formula & symmetry & system & functional & d$_{min}$(Ar-Rh) [Å] & d$_{min}$(Ar-Al) [Å] & distance from Ar to the nearest ideal Al lattice site (vacant) [Å] \\
\hline
RhAl (rhodium aluminide) & Pm-3m, No. 221 & argon trapped by the aluminum vacancy, Ar with 8 Rh and 6 Al neighbors & DFT-r2SCAN & 2.72 & 3.00 & 0.00 \\